We ran vdW-DF-C09 on cubic YGaO3 in No. 221 and found that its wavenumber of the lowest-lying optical phonon at the Brillouin zone centre (negative if imaginary) is -152.2 cm-1.

We ran PBEsol+DMFT on tetragonal TaNbMn2Ni4 in No. 123 (ε = +1% along [001], all other strain components zero) and found that its highest long-lived on-site d-electron moment in the paramagnetic (PM) phase is 2.171 Bohr magnetons and its largest instantaneous d-shell magnetic moment is 2.779 Bohr magnetons.